Si, S–vacancy pair, charge -1, spin 1/2, about Cs symmetry, nucleus: Si with 4 Si at 2.36 Å, 4.09 Å from the atom with the most spin, mean of 2 alike by DD-PBE0 on HSE06 geometries (remark: sensitive to the k-mesh; the isotropic part lacks core polarization) -> isotropic hyperfine constant a(²⁹Si) -16.7 MHz, anisotropic ²⁹Si hyperfine constant b (A∥ = a + 2b) -1.90 MHz
β-Si3N4, interstitial Ta atom, charge 0, spin 1/2, about S6 symmetry, nucleus: Si with 4 N at 1.73 to 1.74 Å, 5.36 Å from the atom with the most spin, mean of 6 alike by DFT-HSE06 (remark: the isotropic part lacks core polarization) -> isotropic hyperfine constant a(²⁹Si) -0.46 MHz, anisotropic ²⁹Si hyperfine constant b (A∥ = a + 2b) -0.09 MHz
alpha-quartz SiO2 [P3221], interstitial Pt, charge +1, spin 1/2, about C2 symmetry, nucleus: Si with 4 O at 1.60 to 1.64 Å, 3.28 Å from the atom with the most spin, mean of 2 alike by PBEsol on HSE06 geometries (remark: the isotropic part lacks core polarization) -> isotropic hyperfine constant a(²⁹Si) 2.35 MHz, anisotropic ²⁹Si hyperfine constant b (A∥ = a + 2b) -0.34 MHz
4H-SiC [P63mc], interstitial N, 4H polytype, charge 0, spin 1/2, about Cs symmetry, nucleus: Si with 4 C at 1.87 to 1.89 Å, 3.09 Å from the atom with the most spin by PBEsol on HSE06 geometries (remark: the isotropic part lacks core polarization) -> isotropic hyperfine constant a(²⁹Si) -10.5 MHz, anisotropic ²⁹Si hyperfine constant b (A∥ = a + 2b) -0.67 MHz
sinoite (Si2N2O), N on the O site, charge 0, spin 1/2, about Cs symmetry, nucleus: Si with 1 O at 1.62 Å and 3 N at 1.72 Å, 4.17 Å from the atom with the most spin, mean of 2 alike by PBEsol on HSE06 geometries (remark: the isotropic part lacks core polarization) -> isotropic hyperfine constant a(²⁹Si) -4.92 MHz, anisotropic ²⁹Si hyperfine constant b (A∥ = a + 2b) -0.69 MHz